Calculated properties

tetragonal Zr$_{6}$Mn$_{7}$Ga$_{8}$Ge$_{8}$ in I4/mmm, no. 139 by DFT-PBE → cell length a 8.655 Å, length of lattice vector c 12.45 Å
TiNbSi4 in F222 by DFT-PBE → volume 14.5 Å³/atom
rhombohedral LiBiO$_{3}$ in R-3c, no. 167, same cell size and shape as LiNbO$_{3}$ by HSE03 → theoretical direct band gap 2.307 eV [experimental value: unstrained LiBiO3 (Pccn): optical gap = 1.7 eV (diffuse reflectance)]
Sr2SnZrO6 in P4/mmm, at 3 GPa by DFT-PBEsol → cell length a 5.735 Å, length of lattice vector c 4.083 Å, ρ 5.950 g cm⁻³, average nearest-neighbor distance 2.194 Å, shortest O nearest-neighbour distance 2.016 Å, longest center-to-vertex distance in the O coordination polyhedron 2.042 Å
tetragonal KMgP in P4/nmm, no. 129, (110)-plane biaxial strain: -4.5% by HSE06@PBE → theoretical band gap 2.79 eV
tetragonal Ba$_{2}$ZrTiO$_{6}$ in P4/mmm, no. 123, uniaxial strain ε = +2% along [110] by DFT-PBEsol → cell length a 5.801 Å, length of lattice vector c 4.084 Å, ρ 6.160 g cm⁻³, average nearest-neighbor distance 2.181 Å, shortest Ti nearest-neighbour distance 1.962 Å, longest center-to-vertex distance in the Ti coordination polyhedron 2.042 Å
rhombohedral AuVC$_{2}$O$_{6}$ in R-3, no. 148 by DFT (LDA) → mean density of states in a window of roughly ±0.2 eV centred on E$_{F}$ 0.520 states/eV per atom, degree of spin polarisation around E$_{F}$ 100 %
monoclinic ordered CoGe$_{0.5}$Si$_{0.5}$ in P2$_{1}$, no. 4, uniaxial ε_[100] = +4.5%, ε$_{⊥}$ = 0 by DFT-PBE → theoretical band gap 0.00 eV